Computed values

At the HSE level, Al$_{4}$Se$_{3}$S$_{2}$ (C2/m) shows a volume of 19.5 Å³/atom.
According to r²SCAN, ScLiGaAl (Pmmm) (remark: without LO-TO splitting) has a highest optical phonon frequency at Γ of 408 cm^-1.
According to rev-vdW-DF2, ordered GeS$_{0.25}$Se$_{0.25}$Te$_{0.5}$ (R3m) (-1% biaxial strain in the (0001) plane) has a volume of 25.3 Å³/atom.
At the GGA-PBEsol level, Al4P3Sb (Amm2) (-3.6% uniaxial strain along [100]) (remark: without LO-TO splitting) shows a highest optical phonon frequency at Γ of 433 cm^-1.
At the rVV10 level, La$_{2}$YF$_{3}$At$_{6}$ (Cm) shows an E$_{f}$ of -2.41 eV atom⁻¹.
At the DD-r²SCANH level, LaHfSbO6 (P312) shows a calculated lowest direct bandgap of 6.439 eV.
At the r²SCAN level, the Mo-Ru-Cu compound Mo$_{2}$RuCu (Fm-3m) shows a crystallographic density D$_{x}$ of 10.35 g/cm3, an avg. NN distance r$_{NN}$ of 2.649 Å, a length of lattice vector a of 6.117 Å and an average of the 8 shortest interatomic distances from the Mo site of 2.649 Å.
According to r²SCAN, the Zr-Pd compound Zr$_{8}$Pd (I4/mmm) has a volume of 21.8 Å³/atom.
At the r²SCAN0 level, InGa5Sb6 (R3) (+1% biaxial strain in the (0001) plane) shows a calculated band-gap energy of 1.21 eV.
According to r²SCAN+SOC, Zr$_{3}$RhGa$_{3}$Ge$_{2}$ (zirconium rhodium gallium germanide) (P-62m) has a calculated band-gap energy of 0.00 eV.
According to WC, LiLa2NbO6 (P21/c) (+1% biaxial strain in the (001) plane) has a calculated band-gap energy of 3.37 eV.
At the PBEsol+DMFT level, Ni3In2Se2 (R-3m) (at 4 GPa) shows a calculated band-gap energy of 0.00 eV.
At the PET-MAD-S 1.6 (machine-learned potential) level, ordered MgS$_{0.5}$Se$_{0.5}$ (P-4m2) (+1% biaxial strain in the (100) plane) shows a κ$_{l}$,avg (300 K) of 21.14 W/mK, a κ$_{L}$ (⊥ c, 300 K) of 22.86 W/mK, a κ$_{L}$ along the c axis at 300 K of 17.71 W/mK and an orientation-averaged phonon thermal conductivity at 300 K for isotopically pure material of 22.76 W/mK.
According to SevenNet-l3i5 (machine-learned potential), the Pd-Ni-Zn compound Pd$_{3}$NiZn$_{2}$ (P4/mmm) has a volume of 14.1 Å³/atom.
According to LAK, AlB$_{3}$P$_{2}$Sb$_{2}$ (Cmm2) (remark: doubtful: the gap is so narrow that the bands may be crossed or inverted) has a calculated band-gap energy of 0.11 eV.
According to r²SCAN+SOC, the Hf-Ga-Zn compound HfGaZn (Imma) has a density of electronic states g(E) within roughly 0.2 eV on either side of the Fermi level of 0.506 states/eV per atom.
According to PBEsol+DMFT, NbMo$_{2}$Se$_{2}$Te$_{4}$ (P3m1) (-4.5% biaxial strain in the (0001) plane) has a largest long-lived d-shell local moment in the paramagnetic state of 0.226 Bohr magnetons, a largest instantaneous d-electron local moment of 1.763 Bohr magnetons and a quasiparticle mass enhancement of 1.124.
At the PET-OMat-S (machine-learned potential) level, ZrTiVN$_{3}$ (zirconium titanium vanadium nitride) (P312) shows a polycrystalline shear modulus in the Voigt-Reuss-Hill approximation of 134.7 GPa, a Hill Young's modulus E$_{H}$ of 341.4 GPa, a stiffness matrix element C11 of 391.9 GPa, a stiffness matrix element C12 of 112.9 GPa, a stiffness matrix element C13 of 180.3 GPa and a stiffness matrix element C33 of 512.6 GPa.
At the GGA-PBEsol level, In2Al2GaP4As (Imm2) (remark: doubtful) shows a CBM effective mass of 0.38 m_e.
At the r²SCAN level, TiW$_{3}$Si$_{8}$ (titanium tungsten silicide) (Pmmm) shows an electrical resistivity at 300 K of 18.2 micro-ohm cm.
According to HSE, the Pd-Pt-Ag compound Pd$_{4}$PtAg$_{4}$ (I4/mmm) (-1% uniaxial strain along [001]) has a volume of 16.0 Å³/atom.
At the MACE-MPA-0 (machine-learned potential) level, Zr$_{4}$AuGaN$_{2}$ (zirconium gold gallium nitride) (P-6m2) shows a volume of 16.4 Å³/atom.
According to PET-OMAD-S (machine-learned potential), Mg2YSi2 (P4/mmm) has a bulk modulus K of 71 GPa.
At the BEEF-vdW level, B4 MgSe (+1.5% biaxial strain in the (11-20) plane, other dimensions held) shows a strain energy of 3.677 meV per atom and a mean biaxial stress (tension positive) of 1.434 GPa.